- bare alpha-Al$_{2}$O$_{3}$ (1$\bar{1}$02), S atom (bonded to H and C, and to Al of the surface; donating an H bond to O) of intact adsorbed EtSH, adsorbed at an areal density of 0.82/nm²: r2SCAN+rVV10 (remark: at best metastable, as a reacted form is lower) S–H bond length 1.39 Å, S–C bond length 1.83 Å, distance from adsorbate S to the bonded surface Al atom 2.44 Å, donated H-bond length (H···O) 1.75 Å, height along the surface normal, measured from the adsorbate-free slab's topmost heavy atom 2.0 Å